Calculated properties

- freestanding 2H-phase MoS₂ monolayer with one S atom replaced by F under 2% in-plane biaxial compression: r2SCAN+rVV10 (remark: a lower bound, as the guest's own compounds aren't counted; not checked against measurements) formation energy when neutral (Mo-rich, with F from F2 gas) -2.12 eV, formation energy when neutral (S-rich, with F from F2 gas) -0.76 eV
- Ag adatom on free-standing monolayer InSe: HSE06 (remark: not checked against measurements) formation energy when neutral (from fcc Ag) 1.86 eV